{"formula": "Rb3K2CuAs2", "sg": "R-3m", "xc": "optB88-vdW", "average electron effective mass [m_e]": 0.19}
{"formula": "cadmium stannate (Cd2SnO4)", "sg": "C2/m", "xc": "DFT-PBEsol", "average electron effective mass [m_e]": 0.22, "experimental value": "Cd2SnO4 (phase not stated): electron mass 0.39 m_e (film, 7e+20 carriers per cm³, 298 K, degenerate n-type, sputtered, from imaginary permittivity, optical Drude analysis)"}
{"formula": "WMo2S5Te", "sg": "Cm", "xc": "vdW-DF-cx", "average electron effective mass [m_e]": 0.66}
{"formula": "GaCaI3", "sg": "C2/m", "xc": "DFT-PBEsol", "remark": "doubtful", "average electron effective mass [m_e]": 0.43}
{"formula": "BiCdRbBr5Cl", "sg": "P1", "xc": "DFT-PBEsol", "remark": "doubtful", "average electron effective mass [m_e]": 0.85}
{"formula": "Ca9Te2SeC9", "sg": "P-62m", "xc": "rSCAN", "average electron effective mass [m_e]": 1.19}
{"formula": "WCaSrO5", "sg": "P1", "xc": "mBEEF", "remark": "doubtful", "average electron effective mass [m_e]": 4.07}
{"formula": "Ga2ZnS2TeSe", "sg": "P1", "xc": "LDA+U", "average electron effective mass [m_e]": 0.16}
{"formula": "In3BP4", "sg": "Pmm2", "xc": "MVS", "remark": "doubtful", "average electron effective mass [m_e]": 0.32}
{"formula": "HBiSe2O6", "sg": "Cc", "case": "sheet, 3 layers", "xc": "r2SCAN+D3(BJ)", "average electron effective mass [m_e]": 0.98}
{"formula": "Na5AsO4Te", "sg": "P4/nmm", "xc": "TASK", "average electron effective mass [m_e]": 0.44}
{"formula": "ZrAuGa", "sg": "F-43m", "xc": "N12", "average electron effective mass [m_e]": 0.23}
{"formula": "K2CsHSe2O8", "sg": "Cm", "xc": "AM05", "average electron effective mass [m_e]": 0.62}
{"formula": "KICl2", "sg": "P63/mmc", "xc": "DFT-r2SCAN", "average electron effective mass [m_e]": 0.89}
{"formula": "CsRb2TaS2Se2", "sg": "Fmm2", "xc": "DFT-r2SCAN", "average electron effective mass [m_e]": 1.11}
{"formula": "NaSO2Br", "sg": "P21/m", "xc": "DFT-r2SCAN", "remark": "doubtful: it relaxed to a cell whose proportions differ from the given one's by over 8%", "average electron effective mass [m_e]": 1.00}
{"formula": "WMoSTeSe2", "sg": "Cm", "xc": "vdW-DF-C09", "average electron effective mass [m_e]": 0.60}
{"formula": "Sn4RuP4", "sg": "P1", "xc": "DFT-r2SCAN", "average electron effective mass [m_e]": 0.25}
{"formula": "ordered Si0.5Ge0.5C", "sg": "Pmn21", "xc": "r2SCAN+D3(BJ)", "average electron effective mass [m_e]": 0.36}
{"formula": "Pb2AcNaS4", "sg": "I4/mmm", "xc": "BEEF-vdW", "average electron effective mass [m_e]": 0.19}
{"formula": "TlHBr2", "sg": "I4/mcm", "xc": "TASK", "average electron effective mass [m_e]": 0.40}
{"formula": "InAlSe3", "sg": "R3m", "case": "sheet, 1 layer", "xc": "LDA+SOC", "average electron effective mass [m_e]": 0.17}
{"formula": "PoHgSe2", "sg": "C2/m", "case": "sheet, 1 layer", "xc": "r2SCAN+D3(BJ)", "average electron effective mass [m_e]": 0.33}
{"formula": "AgNCO", "sg": "P21/m", "case": "sheet, 2 layers", "xc": "rVV10", "average electron effective mass [m_e]": 1.35}
{"formula": "Bi2Sr3Ba3SbCl3", "sg": "Cm", "xc": "DFT-r2SCAN", "remark": "doubtful", "average electron effective mass [m_e]": 0.45}
{"formula": "HgZnMg2Se4", "sg": "Cm", "xc": "MS1", "remark": "doubtful: the cell isn't fully relaxed", "average electron effective mass [m_e]": 0.15}
{"formula": "AgLaBaS3", "sg": "P21/m", "xc": "BLYP", "average electron effective mass [m_e]": 0.78}
{"formula": "Ag2Ba2S2Se", "sg": "C2/m", "xc": "DFT-HSE06", "average electron effective mass [m_e]": 0.29}
{"formula": "Zn3SiGe2P6", "sg": "C2", "xc": "optB86b-vdW", "average electron effective mass [m_e]": 0.19}
{"formula": "InBiSb2Se6", "sg": "Cm", "xc": "DFT (LDA)", "average electron effective mass [m_e]": 0.21}
{"formula": "ScSiSe3", "sg": "R-3", "case": "sheet, 4 layers", "xc": "DFT (LDA)", "average electron effective mass [m_e]": 0.66}
{"formula": "ordered In0.5Al0.5Se", "sg": "P-1", "xc": "HLE16", "average electron effective mass [m_e]": 0.29}